{"formula": "In5Se8", "sg": "F-43m", "case": "(100) surface", "xc": "r²SCAN+rVV10", "γ_surf [J/m2]": 0.21}